First-principles data

Within r2SCAN, SrZrCu$_{2}$Zn$_{2}$ [P-3m1] (same cell size and shape as SrZrPt$_{2}$Zn$_{2}$) is found to have a mean nearest-neighbour distance of 2.741 Å and a mean distance d$_{avg}$ of the 7 nearest atoms from the Cu site of 2.683 Å.